DFT results

rev-vdW-DF2 predicts that the (11-20) surface of NbZrCGe in P-3m1 (8.1-Å-thick slab) has a WF of 3.82 eV.
r2SCAN gives the (11-20) surface of NaLiCuF6 in P312 (5.0 Å film) an IP of 8.89 eV.
HSE06 predicts that the (10-10) surface of In$_{3}$RuY$_{2}$ in P6$_{3}$/mmc (5.0-Å-thick slab) has a theoretical band gap of 0.00 eV.
HLE17 predicts that ordered In$_{0.5}$Ga$_{0.5}$Te$_{0.25}$Se$_{0.5}$S$_{0.25}$ in Pm has a harmonic mean of the directional hole effective masses of 0.365 m_e.